According to PBEsol, Tl3CO3F [P63/m, No. 176] has a formation energy of -1.3 eV/atom.
At the AM05 level, Au2AgGa2 [P-3m1, No. 164] shows a lowest optical phonon at the zone centre (negative if imaginary) of 58.83 cm⁻¹.
According to r2SCAN+D3(BJ), TeAsBr [P63mc] (remark: without LO-TO splitting) has a highest zone-center phonon frequency of 243 cm-1.
At the LAK level, PtMn [Pm-3m, No. 221] (remark: not the ground state) shows a net magnetic moment of 2.3 μB/atom.